Computed values

Q: What does r2SCAN+rVV10//rev-vdW-DF2 give for HCOOH adsorbed on Mo(110) precovered with 2.3 (Cp) per nm² (1.75 nm² cell) (remark: the same calculation in rev-vdW-DF2 missed its lab check on clean surfaces)?
A: The adsorption energy ΔE_ads (exothermic negative) is -1.88 eV.

Task: estimate the RPBE-D3//r2SCAN+rVV10 result for Hf(NMe2)4 adsorbed on Ge(100)-(2×1), with one Cl on each dimer atom (adsorbed without dissociation, 0.78/nm²) (remark: not checked against measurements; the gap nearly closes, so it's sensitive to the cell and method; at best metastable, as a reacted form is lower in r2SCAN+rVV10).
Answer: adsorbate binding energy Eb (more negative = stronger binding) -0.61 eV

Task: estimate the rev-vdW-DF2 result for the SiH3N(CH3)2 adsorbate on the Si termination of hexagonal MoSi2(10-11) (remark: this method missed its lab check).
Answer: adsorption energy ΔE_ads (exothermic negative) -0.70 eV and formation energy relative to CH4(g), NH3(g), SiH4(g) and H2(g) 0.92 eV

Q: What does ωB97M-V//r2SCAN+rVV10 give for CO2 on F-terminated monoclinic HfO2(-111), 18.3 F per nm² (adsorbed without dissociation, 0.76/nm²) (remark: not checked against measurements; the surface is metastable, as it has a lower form)?
A: The adsorbate binding energy Eb (more negative = stronger binding) is -0.39 eV.

Q: What does RPBE//rev-vdW-DF2 give for Si-terminated Mo3Si(110) with an adsorbed Br atom (remark: the same calculation in rev-vdW-DF2 missed its lab check)?
A: The adsorption energy ΔE_ads (exothermic negative) is -2.44 eV and the formation energy with HBr(g) and H2(g) as reference states is -0.85 eV.

Task: estimate the CCSD(T)-corrected RPA+rSE//r2SCAN+rVV10 result for H2O adsorbed on α-quartz SiO2(0001) with 9.7 F per nm² (coverage 0.70 per nm², intact) (remark: not checked against measurements).
Answer: adsorbate binding energy Eb (more negative = stronger binding) -0.29 eV

Task: estimate the ωB97M-V//r2SCAN+rVV10 result for BuSH adsorbed on amorphous Si3N4 with 4.3 NH2 and 4.3 NH per nm² (adsorbed without dissociation, 0.86/nm²) (remark: not checked against measurements; one small patch, and a learned potential made the glass; the surface is metastable, as it has a lower form).
Answer: adsorbate binding energy Eb (more negative = stronger binding) -0.77 eV

Q: What does rev-vdW-DF2 give for CH2NH adsorbed on Si-terminated IrSi(011) (axes b < a < c) (remark: this method missed its lab check)?
A: The adsorption energy ΔE_ads (exothermic negative) is -1.70 eV and the reaction energy to form it from the gases CH4, NH3 and H2 is 0.71 eV.

Q: What does RPBE-D3//r2SCAN+rVV10 give for ZrCl4 adsorption on fluorinated bixbyite In2O3(111), bridging F coverage 3.4 nm⁻² (adsorbed without dissociation, 0.56/nm²) (remark: not checked against measurements; a bond of the surface opens)?
A: The adsorbate binding energy Eb (more negative = stronger binding) is -1.76 eV.

Task: estimate the RPBE-D3//r2SCAN+rVV10 result for adsorption of CO on fluorinated anatase TiO2(101) bearing 5.2 terminal and 5.2 bridging F per nm² (adsorbed without dissociation, 0.86/nm²) (remark: not checked against measurements).
Answer: adsorbate binding energy Eb (more negative = stronger binding) -0.14 eV

Q: What does r2SCAN+rVV10//rev-vdW-DF2 give for CO2 on Si-terminated tetragonal WSi2(112) (remark: the same calculation in rev-vdW-DF2 missed its lab check)?
A: The adsorption energy ΔE_ads (exothermic negative) is -1.12 eV and the reaction energy to form it from the gases H2O, CH4 and H2 is 1.21 eV.

Task: estimate the rev-vdW-DF2//r2SCAN+rVV10 result for C2H6 on the 2×1 reconstructed Si(100) surface terminated by one H per dimer atom (adsorbed without dissociation, 0.85/nm²) (remark: not checked against measurements).
Answer: adsorbate binding energy Eb (more negative = stronger binding) -0.18 eV

Task: estimate the RPA+rSE@PBEsol//r2SCAN+rVV10 result for MoOCl4 on hydroxylated α-Al2O3(0001) with 15.3 bridging OH per nm² (adsorbed without dissociation, 0.73/nm²) (remark: not checked against measurements; probably bound too strongly, as single excitations are large; a bond of the surface opens).
Answer: adsorbate binding energy Eb (more negative = stronger binding) -1.22 eV

Task: estimate the r2SCAN+rVV10 result for benzaldehyde adsorbed on bare TiN(100) (adsorbed without dissociation, 0.86/nm²) (remark: this method missed its lab check).
Answer: adsorbate binding energy Eb (more negative = stronger binding) -2.34 eV

Q: What does optB88-vdW//rev-vdW-DF2 give for Ni(acac)2 adsorbed on Al/Ni-terminated NiAl(110) (acac: acetylacetonate) (remark: the same calculation in rev-vdW-DF2 missed its lab check)?
A: The adsorption energy ΔE_ads (exothermic negative) is -2.03 eV and the formation energy referenced to solid Ni and gas-phase CH4, H2O and H2 is 8.75 eV.

Q: What does rev-vdW-DF2 give for CH3N(CH3)CH2CH2NCH2 adsorbed on Si-terminated CoSi2(111) (remark: this method missed its lab check)?
A: The adsorption energy ΔE_ads (exothermic negative) is -2.06 eV and the reaction energy to form it from the gases CH4, NH3 and H2 is 4.13 eV.